Calculated properties

Ni/Si-terminated NiSi(111) with adsorbed CH2CCH was studied in optB88-vdW//rev-vdW-DF2 (remark: the same calculation in rev-vdW-DF2 missed its lab check), where its ΔE_form (ref. CH4(g) and H2(g)) equals 2.76 eV.
Within r²SCAN+rVV10//rev-vdW-DF2, CH3CH(CH3)NC(CH3)NC(CH2)CH3 adsorbed on δ-Ni2Si(100) (b < a < c setting) with Ni termination (remark: the same calculation in rev-vdW-DF2 missed its lab check) is found to have a reaction energy to form it from the gases CH4, NH3 and H2 of 6.37 eV.
Within DD-PBE0, O interstitial in amorphous In-Ga-Zn-O (In:Ga:Zn = 2:1:1) (at a site where it rests at charge 0 as a peroxide ion, with O bonded to In at 2.25 Å, In at 2.34 Å, and O bonded to In at 2.23 Å, In at 2.29 Å, In at 2.30 Å, Fermi level at the conduction band minimum, against ½O2) (remark: a learned potential made the glass; not checked against measurements, and a related check on crystals missed; one site in one model) is found to have an energy of formation for charge state 0 of 0.79 eV and an energy of formation for charge state -2 of -1.34 eV.
Within DD-PBE0, a-InGaZnO4 (cooled at 270 K/ps) with interstitial Cl (form at this site for q = -1: chloride ion, bonds: Cl–In 2.58 Å and Cl–In 2.71 Å, EC − EF = 0 eV, reference: ½Cl2) (remark: a learned potential made the glass; not checked against measurements; one site in one model) is found to have an energy of formation for charge state -1 of -2.01 eV.
Within rev-vdW-DF2, CNH adsorbed on Si-terminated tetragonal MoSi2(112) (remark: this method missed its lab check) is found to have a reaction energy to form it from the gases CH4, NH3 and H2 of 1.92 eV.
Within HISS, an interstitial N2 molecule in amorphous In-Ga-Zn oxide (In:Ga:Zn = 2:1:2) (site: beside a void, species at charge 0: N2 molecule, metal bonds: none for one N and Zn at 2.34 Å for the other, Fermi level: CBM, reference: N2 gas) (remark: a learned potential made the glass; not checked against measurements; without dispersion; one site in one model) is found to have an energy of formation for charge state 0 of 1.58 eV.
Within DD-PBE0, N on O's site in amorphous In-Ga-Zn oxide (In:Ga:Zn = 3:1:2) (at an O site originally bonded to In at 2.10 Å, In at 2.18 Å, In at 2.21 Å, In at 2.27 Å, Fermi level at the conduction band minimum, against ½N2 and ½O2) (remark: a learned potential made the glass; not checked against measurements, and a related check on crystals missed; a single hole may be bound too weakly; one site in one model) is found to have an energy of formation for charge state 0 of 4.87 eV.
interstitial O2 in amorphous Ga-Zn-O (Ga:Zn = 2:1) (next to a cavity, relaxed structure at charge 0: triplet O2 bound to Zn through one O at 2.34 Å, second O not metal-bound, EF at CBM, vs. O2(g)) was studied in DD-PBE0 (remark: a learned potential made the glass; not checked against measurements, and a related check on crystals missed; without dispersion; one site in one model), where its energy of formation for charge state -1 equals -0.58 eV and its energy of formation for charge state -2 equals -1.74 eV.
H interstitial in amorphous In-Ga-Zn-O (In:Ga:Zn = 2:2:1) (mean over 8 sites with 2 In around the site, Fermi level at the conduction band minimum, against ½H2) was studied in HSE (remark: a learned potential made the glass; not checked against measurements), where its formation energy E_f of the -1 charge state (-1 state restricted to the hydride) equals 1.13 eV.
As on Ga's site near the interface of Al2O3 on As-terminated In0.5Ga0.5As(001) (2.2 Å into the In0.5Ga0.5As from interface 2, the lower As-terminated (001) face of In0.5Ga0.5As against Al2O3, at a site bonded to 4 As, Fermi level at the VBM of In0.5Ga0.5As, against grey As and α-Ga) was studied in HISS (remark: one site in one model; includes a wider rearrangement of the stack; a hybrid's energy for a metal is a doubtful reference; not checked against measurements), where its formation energy for a defect charge of +2 equals 0.79 eV.
Within RPBE//rev-vdW-DF2, Ti* on Al-terminated γ-TiAl(110) (remark: the same calculation in rev-vdW-DF2 missed its lab check) is found to have a formation energy against Ti(s) of 0.46 eV.
Al(hfac)Cl adsorbed on Al-terminated θ-CuAl2(001) (hfac: hexafluoroacetylacetonate) was studied in r²SCAN+rVV10//rev-vdW-DF2 (remark: the same calculation in rev-vdW-DF2 missed its lab check), where its formation energy (against Al(s), HCl(g), H2O(g), CH4(g), HF(g) and H2(g)) equals 5.14 eV.
SiH3SiHSiH3 adsorbed on the Si-terminated TaSi2(10-12) surface was studied in optB88-vdW//rev-vdW-DF2 (remark: the same calculation in rev-vdW-DF2 missed its lab check; an adsorbate has partly split; some starts fell apart, so it may be short-lived), where its ΔE_form (ref. SiH4(g) and H2(g)) equals -1.21 eV.
Ni(cyclo[CCHCHCHCH])(NO) adsorbed on Si-terminated NiSi2(111) was studied in rev-vdW-DF2 (remark: this method missed its lab check), where its formation energy with Ni(s), CH4(g), NH3(g), H2O(g) and H2(g) as reference species equals 7.67 eV.
Within HISS, F interstitial in an amorphous In-Zn mixed oxide (In:Zn = 1:3 by moles of metal) (site of a three-coordinate fluoride anion at charge -1, F bound to two Zn atoms at 2.04 and 2.36 Å and one In at 2.31 Å, Fermi energy at the conduction band edge, with respect to ½F2) (remark: a learned potential made the glass; not checked against measurements; one site in one model) is found to have an energy of formation for charge state -1 of -3.51 eV.
Within optB88-vdW//rev-vdW-DF2, NHN_ads on platinum (111) (remark: the same calculation in rev-vdW-DF2 missed its lab check) is found to have a ΔE_form (ref. NH3(g) and H2(g)) of 1.85 eV.
Within DD-PBE0, interstitial O in amorphous In-Ga-Zn oxide (In:Ga:Zn = 1:3:6) (at a site where it rests at charge 0 as a peroxide ion, with O bonded to Zn at 1.96 Å, Zn at 1.98 Å, and O bonded to Zn at 2.01 Å, Zn at 2.07 Å, Fermi level at the conduction band minimum, against ½O2) (remark: a learned potential made the glass; not checked against measurements, and a related check on crystals missed; one site in one model) is found to have an energy of formation for charge state -2 of -2.34 eV.
an interstitial H2 molecule in amorphous In-Ga-Zn oxide (In:Ga:Zn = 1:1:2) (avg. of sites next to voids, EC − EF = 0, ref. H2(g)) was studied in DD-PBE0 (remark: a learned potential made the glass; not checked against measurements), where its formation energy of the 0 charge state without dissociation of H2 equals 0.20 eV.
Within rev-vdW-DF2, CH3N adsorbed on Si-terminated CoSi2(111) (remark: this method missed its lab check) is found to have a reaction energy to form it from the gases CH4, NH3 and H2 of 1.09 eV.
Within HISS, interstitial O2 in amorphous Ga-Zn-O (Ga:Zn = 1:5) (next to a cavity, relaxed structure at charge 0: triplet-state O2, first O not metal-bound, second O bound to Zn at 2.38 Å, EF = EC, O2 gas reference) (remark: a learned potential made the glass; not checked against measurements, and a related check on crystals missed; without dispersion; one site in one model; includes a lasting rearrangement of the glass) is found to have an energy of formation for charge state -2 of -2.24 eV.
CH2OH adsorbed on Si/Ti-terminated Ti5Si3(0001) was studied in rev-vdW-DF2 (remark: this method missed its lab check; the program warned about an electronic state), where its reaction energy to form it from the gases CH4, H2O and H2 equals -0.32 eV.
Within rev-vdW-DF2, CH3CHCHCH2_ads on rhodium (211) (remark: this method missed its lab check) is found to have a ΔE_form (ref. CH4(g) and H2(g)) of 1.69 eV.
substitutional F on the O site in amorphous In-Ga-O (In:Ga = 1:5) (oxygen position formerly bound to four gallium atoms at 1.89, 1.93, 2.06 and 2.28 Å, Fermi level at the bottom of the conduction band, relative to half a molecule each of F2 and O2) was studied in HSE (remark: a learned potential made the glass; not checked against measurements; one site in one model; includes a lasting rearrangement of the glass), where its energy of formation for charge state +1 equals -0.96 eV and its energy of formation for charge state -1 equals 0.69 eV.
Within RPBE//rev-vdW-DF2, Mo(C6H6)(NH3)(ads) on β-Mo2N(001) (Mo/N-term.) (remark: the same calculation in rev-vdW-DF2 missed its lab check; close to its periodic image, so may depend on the cell's size; some starts fell apart, so it may be short-lived) is found to have a formation energy ΔEf with respect to solid molybdenum and gaseous CH4, NH3 and H2 of 7.80 eV.